DFT results

r²SCAN gives F1 K1 (space group P6<sub>3</sub>/mmc, #194) a shear modulus of 17 GPa and a Young's modulus of 44 GPa. As measured, F1 K1 (Fm-3m) has a shear modulus of 16 GPa. As measured, F1 K1 (NaCl structure, Fm-3m) has a Young's modulus of 42.58 GPa (polycrystal, 298 K, Voigt-Reuss-Hill average of single-crystal constants, from single-crystal elastic constants).
r²SCAN gives NaGeB3 (space group Pnnm) a shear modulus of 80 GPa and a Young's modulus of 190 GPa.
r2SCAN+rVV10 predicts that Se3 Y2 (space group R-3c, #167) has a shear modulus of 23 GPa and a Young's modulus of 63 GPa.
r2SCAN+U predicts that Ag4MoO5 (space group I-4) has a shear modulus of 7 GPa and a Young's modulus of 19 GPa.
r²SCAN predicts that La3 Ni1 Se4 (space group I-42d, #122) has a shear modulus of 25 GPa and a Young's modulus of 67 GPa.
r2SCAN+rVV10 gives Br5 Ca4 Sb1 (space group I4<sub>1</sub>/amd, #141) a shear modulus of 13 GPa and a Young's modulus of 35 GPa.
r²SCAN predicts that B4 Ba2 Ir3 Os1 (space group P-4m2, #115) has a shear modulus of 61 GPa and a Young's modulus of 153 GPa.
r²SCAN predicts that Ru2 Si1 (space group Pnma, #62) has a shear modulus of 111 GPa and a Young's modulus of 295 GPa.